First-principles data

Q: What does DFT-HSE06 give for α-NaFeO2-type SrHfN2?
A: The computed Eg (direct) is 1.807 eV.